Calculations on the manganese nickel hydride MnNiH4 (space group P4/mmm) with optB86b-vdW yield a density of states within about 0.4 eV of the Fermi level of 0.353 states/eV per atom. Calculations on TiNiSi (space group F-43m) with PBEsol yield a mean electron effective mass of 0.85 electron masses. Calculations on the indium aluminum antimonide InAl2Sb3 (space group I-4m2) with PBE (remark: without LO-TO splitting) yield a highest zone-center phonon frequency of 317 cm⁻¹. With RPBE, we obtain for Rb2PtH6 (space group Fm-3m) a mean electronic relative permittivity of 2.686, a long-wavelength refractive index (mean over directions) of 1.639 and a birefringence (extraordinary less ordinary index) of 0.000.